Calculations on Al-terminated Al3Ti(110) slab carrying adsorbed Al(N(CH3)2)Br2 with rev-vdW-DF2 (remark: this method missed its lab check on binding energies) yield a ΔG of adsorption at 200 °C and a pressure of 10 Pa, harmonic adsorbate model of -1.12 eV, a ΔG of adsorption at 300 °C and a pressure of 10 Pa, harmonic adsorbate model of -0.83 eV and a ΔG of adsorption at 400 °C and a pressure of 10 Pa, harmonic adsorbate model of -0.54 eV. Calculations on cyclo[CH2CH2CH2CH2CH2CH2CH2CH2] adsorbed on Ir(211) with rev-vdW-DF2 (remark: this method missed its lab check on binding energies) yield a ΔG of adsorption at 200 °C and a pressure of 10 Pa, harmonic adsorbate model of 0.22 eV, a ΔG of adsorption at 300 °C and a pressure of 10 Pa, harmonic adsorbate model of 0.48 eV and a ΔG of adsorption at 400 °C and a pressure of 10 Pa, harmonic adsorbate model of 0.74 eV. With r2SCAN+rVV10//rev-vdW-DF2, we obtain for C2H2 on the Si-terminated (111) surface of C54-phase TiSi2 (remark: the same calculation in rev-vdW-DF2 missed its lab check on binding energies) a ΔG of adsorption at 200 °C and a pressure of 10 Pa, harmonic adsorbate model of -1.32 eV, a ΔG of adsorption at 300 °C and a pressure of 10 Pa, harmonic adsorbate model of -1.06 eV and a ΔG of adsorption at 400 °C and a pressure of 10 Pa, harmonic adsorbate model of -0.80 eV. With rev-vdW-DF2, we obtain for C6H6 on the (10-15) surface of ruthenium (remark: this method missed its lab check on binding energies) a ΔG of adsorption at 200 °C and a pressure of 10 Pa, harmonic adsorbate model of -1.35 eV, a ΔG of adsorption at 300 °C and a pressure of 10 Pa, harmonic adsorbate model of -1.10 eV and a ΔG of adsorption at 400 °C and a pressure of 10 Pa, harmonic adsorbate model of -0.85 eV. Calculations on CH3I* on Si-terminated NbSi2(10-12) with optB88-vdW//rev-vdW-DF2 (remark: the same calculation in rev-vdW-DF2 missed its lab check on binding energies) yield a ΔG of adsorption at 200 °C and a pressure of 10 Pa, harmonic adsorbate model of 0.44 eV, a ΔG of adsorption at 300 °C and a pressure of 10 Pa, harmonic adsorbate model of 0.66 eV and a ΔG of adsorption at 400 °C and a pressure of 10 Pa, harmonic adsorbate model of 0.88 eV. Calculations on PF3 on Ni/Si-terminated NiSi(111) with r2SCAN+rVV10//rev-vdW-DF2 (remark: the same calculation in rev-vdW-DF2 missed its lab check on binding energies) yield a ΔG of adsorption at 200 °C and a pressure of 10 Pa, harmonic adsorbate model of 0.12 eV, a ΔG of adsorption at 300 °C and a pressure of 10 Pa, harmonic adsorbate model of 0.37 eV and a ΔG of adsorption at 400 °C and a pressure of 10 Pa, harmonic adsorbate model of 0.61 eV. Calculations on CH3NH2 adsorbed on Ni(111) with r2SCAN+rVV10//rev-vdW-DF2 (remark: the same calculation in rev-vdW-DF2 missed its lab check on binding energies) yield a ΔG of adsorption at 200 °C and a pressure of 10 Pa, harmonic adsorbate model of 0.01 eV, a ΔG of adsorption at 300 °C and a pressure of 10 Pa, harmonic adsorbate model of 0.25 eV and a ΔG of adsorption at 400 °C and a pressure of 10 Pa, harmonic adsorbate model of 0.50 eV. With RPBE//rev-vdW-DF2, we obtain for AlCpCl2 adsorbed on Al-terminated γ-TiAl(110) (remark: the same calculation in rev-vdW-DF2 missed its lab check on binding energies) a ΔG of adsorption at 200 °C and a pressure of 10 Pa, harmonic adsorbate model of 0.53 eV, a ΔG of adsorption at 300 °C and a pressure of 10 Pa, harmonic adsorbate model of 0.80 eV and a ΔG of adsorption at 400 °C and a pressure of 10 Pa, harmonic adsorbate model of 1.07 eV. With rev-vdW-DF2, we obtain for CH3C(CH2)CH3* on Si-terminated Mo5Si3(110) (remark: this method missed its lab check on binding energies) a ΔG of adsorption at 200 °C and a pressure of 10 Pa, harmonic adsorbate model of -0.01 eV, a ΔG of adsorption at 300 °C and a pressure of 10 Pa, harmonic adsorbate model of 0.27 eV and a ΔG of adsorption at 400 °C and a pressure of 10 Pa, harmonic adsorbate model of 0.54 eV. Calculations on Al(CH3)Cl2 adsorbed on Al/Co-terminated CoAl(110) with rev-vdW-DF2 (remark: this method missed its lab check on binding energies; some starts fell apart, so it may be short-lived) yield a ΔG of adsorption at 200 °C and a pressure of 10 Pa, harmonic adsorbate model of -0.47 eV, a ΔG of adsorption at 300 °C and a pressure of 10 Pa, harmonic adsorbate model of -0.21 eV and a ΔG of adsorption at 400 °C and a pressure of 10 Pa, harmonic adsorbate model of 0.04 eV. Calculations on WBr4(ads) on Si-terminated WSi2(112), tetragonal phase with RPBE//rev-vdW-DF2 (remark: the same calculation in rev-vdW-DF2 missed its lab check on binding energies; the surface itself rearranges) yield a ΔG of adsorption at 200 °C and a pressure of 10 Pa, harmonic adsorbate model of -0.04 eV, a ΔG of adsorption at 300 °C and a pressure of 10 Pa, harmonic adsorbate model of 0.25 eV and a ΔG of adsorption at 400 °C and a pressure of 10 Pa, harmonic adsorbate model of 0.53 eV. Calculations on MoOBr on the (111) surface of molybdenum with rev-vdW-DF2 (remark: this method missed its lab check on binding energies) yield a ΔG of adsorption at 200 °C and a pressure of 10 Pa, harmonic adsorbate model of -5.53 eV, a ΔG of adsorption at 300 °C and a pressure of 10 Pa, harmonic adsorbate model of -5.23 eV and a ΔG of adsorption at 400 °C and a pressure of 10 Pa, harmonic adsorbate model of -4.94 eV. With r2SCAN+rVV10//rev-vdW-DF2, we obtain for SiH3N(C(CH3)(NCH(CH3)2))(CH(CH3)2) adsorbed on Si-terminated CoSi2(111) (remark: the same calculation in rev-vdW-DF2 missed its lab check on binding energies) a ΔG of adsorption at 200 °C and a pressure of 10 Pa, harmonic adsorbate model of 0.40 eV, a ΔG of adsorption at 300 °C and a pressure of 10 Pa, harmonic adsorbate model of 0.70 eV and a ΔG of adsorption at 400 °C and a pressure of 10 Pa, harmonic adsorbate model of 1.00 eV. With rev-vdW-DF2, we obtain for SiF3I adsorbed on Si-terminated hexagonal MoSi2(10-11) (remark: this method missed its lab check on binding energies) a ΔG of adsorption at 200 °C and a pressure of 10 Pa, harmonic adsorbate model of 0.87 eV, a ΔG of adsorption at 300 °C and a pressure of 10 Pa, harmonic adsorbate model of 1.11 eV and a ΔG of adsorption at 400 °C and a pressure of 10 Pa, harmonic adsorbate model of 1.35 eV. With r2SCAN+rVV10//rev-vdW-DF2, we obtain for MoBr3* on Si-terminated Mo3Si(110) (remark: the same calculation in rev-vdW-DF2 missed its lab check on binding energies) a ΔG of adsorption at 200 °C and a pressure of 10 Pa, harmonic adsorbate model of -2.83 eV, a ΔG of adsorption at 300 °C and a pressure of 10 Pa, harmonic adsorbate model of -2.53 eV and a ΔG of adsorption at 400 °C and a pressure of 10 Pa, harmonic adsorbate model of -2.25 eV. With RPBE//rev-vdW-DF2, we obtain for AlCl2I adsorbate on the aluminum-terminated (001) face of θ-CuAl2 (remark: the same calculation in rev-vdW-DF2 missed its lab check on binding energies) a ΔG of adsorption at 200 °C and a pressure of 10 Pa, harmonic adsorbate model of 0.08 eV, a ΔG of adsorption at 300 °C and a pressure of 10 Pa, harmonic adsorbate model of 0.34 eV and a ΔG of adsorption at 400 °C and a pressure of 10 Pa, harmonic adsorbate model of 0.60 eV. With r2SCAN+rVV10//rev-vdW-DF2, we obtain for RhH(CO)4 on the (111) surface of rhodium (remark: the same calculation in rev-vdW-DF2 missed its lab check on binding energies; a bond is so stretched that an adsorbate may be little more than its pieces; some starts fell apart, so it may be short-lived; the slab's lower magnetic state isn't used) a ΔG of adsorption at 200 °C and a pressure of 10 Pa, harmonic adsorbate model of -3.01 eV, a ΔG of adsorption at 300 °C and a pressure of 10 Pa, harmonic adsorbate model of -2.71 eV and a ΔG of adsorption at 400 °C and a pressure of 10 Pa, harmonic adsorbate model of -2.42 eV. With r2SCAN+rVV10//rev-vdW-DF2, we obtain for SiH(CH3)3 on the (0001) surface of cobalt (remark: the same calculation in rev-vdW-DF2 missed its lab check on binding energies; some starts fell apart, so it may be short-lived) a ΔG of adsorption at 200 °C and a pressure of 10 Pa, harmonic adsorbate model of 0.62 eV, a ΔG of adsorption at 300 °C and a pressure of 10 Pa, harmonic adsorbate model of 0.83 eV and a ΔG of adsorption at 400 °C and a pressure of 10 Pa, harmonic adsorbate model of 1.04 eV. Calculations on WF5 on the (110) surface of tungsten with rev-vdW-DF2 (remark: this method missed its lab check on binding energies) yield a ΔG of adsorption at 200 °C and a pressure of 10 Pa, harmonic adsorbate model of -2.35 eV, a ΔG of adsorption at 300 °C and a pressure of 10 Pa, harmonic adsorbate model of -2.04 eV and a ΔG of adsorption at 400 °C and a pressure of 10 Pa, harmonic adsorbate model of -1.74 eV. Calculations on CH3NCH2 adsorbed on Ni-terminated δ-Ni2Si(100) (axes b < a < c) with RPBE//rev-vdW-DF2 (remark: the same calculation in rev-vdW-DF2 missed its lab check on binding energies) yield a ΔG of adsorption at 200 °C and a pressure of 10 Pa, harmonic adsorbate model of 0.44 eV, a ΔG of adsorption at 300 °C and a pressure of 10 Pa, harmonic adsorbate model of 0.68 eV and a ΔG of adsorption at 400 °C and a pressure of 10 Pa, harmonic adsorbate model of 0.92 eV. Calculations on CH2CHI adsorbed on Cu(111) with r2SCAN+rVV10//rev-vdW-DF2 (remark: the same calculation in rev-vdW-DF2 missed its lab check on binding energies) yield a ΔG of adsorption at 200 °C and a pressure of 10 Pa, harmonic adsorbate model of 0.41 eV, a ΔG of adsorption at 300 °C and a pressure of 10 Pa, harmonic adsorbate model of 0.65 eV and a ΔG of adsorption at 400 °C and a pressure of 10 Pa, harmonic adsorbate model of 0.89 eV. Calculations on cyclopentadiene adsorbed on Al/Ir-terminated IrAl(110) with RPBE//rev-vdW-DF2 (remark: the same calculation in rev-vdW-DF2 missed its lab check on binding energies) yield a ΔG of adsorption at 200 °C and a pressure of 10 Pa, harmonic adsorbate model of 0.60 eV, a ΔG of adsorption at 300 °C and a pressure of 10 Pa, harmonic adsorbate model of 0.89 eV and a ΔG of adsorption at 400 °C and a pressure of 10 Pa, harmonic adsorbate model of 1.18 eV. With optB88-vdW//rev-vdW-DF2, we obtain for surface-bound HI on (210)-oriented HfSi (silicon termination, axial lengths b < c < a) (remark: the same calculation in rev-vdW-DF2 missed its lab check on binding energies) a ΔG of adsorption at 200 °C and a pressure of 10 Pa, harmonic adsorbate model of 0.33 eV, a ΔG of adsorption at 300 °C and a pressure of 10 Pa, harmonic adsorbate model of 0.55 eV and a ΔG of adsorption at 400 °C and a pressure of 10 Pa, harmonic adsorbate model of 0.76 eV. Calculations on AlH3(N(CH3)3) surface species on Al-terminated RuAl(100) with RPBE//rev-vdW-DF2 (remark: the same calculation in rev-vdW-DF2 missed its lab check on binding energies) yield a ΔG of adsorption at 200 °C and a pressure of 10 Pa, harmonic adsorbate model of 0.14 eV, a ΔG of adsorption at 300 °C and a pressure of 10 Pa, harmonic adsorbate model of 0.43 eV and a ΔG of adsorption at 400 °C and a pressure of 10 Pa, harmonic adsorbate model of 0.71 eV.